Computed values

crystal; symmetry; system; functional; remark; largest absolute orbital contribution to an atom's magnetic moment [μB]
Ca2TiO4; Fddd; neutral Ti vacancy, 28-atom cell; PBEsol+SOC; -; 0.003
FrLiWO4; I-4; neutral vacancy on the tungsten sublattice, calculated in a cell of 28 atoms; PBEsol+SOC; -; 0.002
CoC4N2H4Cl2; Cmmm; 2D slab, layer number N = 1; PBEsol+SOC; doubtful: differences from other cells or methods may come from unequal k-meshes, smearings or other settings; 0.131
α-quartz silicon(IV) oxide; P3221; sodium-for-silicon substitution, 16.7% Na-doped; PBEsol+SOC; -; 0.002
KReBr6; R-3; ruthenium-for-rhenium substitution, 1 out of 4; r2SCAN+SOC; -; 0.072
HfTi2GeO8; Pm; neutral H interstitial, 24-atom cell; PBEsol+SOC; -; 0.005
diarsenic pentaselenide; Fdd2; phosphorus-for-selenium substitution (next to 1 As and 1 Se), 1 out of 20; PBEsol+SOC; -; 0.002
CsInVCl6(11-20) surface; P312; 9.8-Å-thick slab; PBEsol+SOC; not the ground state; 0.054
MgFe6P4; P-6m2; oxygen-for-phosphorus substitution (6-fold site), 1 out of 12; PBEsol+SOC; doubtful: the result may owe much to the strain of another method's geometry; 0.067
FrNaH2; P4/nmm; neutral interstitial hydrogen, calculated in a cell of 32 atoms; PBEsol+SOC; -; 0.001
BaMoF6; R-3m; (11-20) surface, 3.7 Å film; PBEsol+SOC; doubtful: differences from other cells or methods may come from unequal k-meshes, smearings or other settings; 0.280
VSnS2Se2; P2/m; 2D slab, 2L; PBEsol+SOC; -; 0.024
NaFeH3; P63/mmc; -; r2SCAN+SOC; -; 0.067
manganese aluminum; Pm-3m; tungsten-for-aluminum substitution, 25% W-doped; r2SCAN+SOC; -; 0.028
triiron tetraoxide; Fd-3m; -; PBEsol+SOC; -; 0.089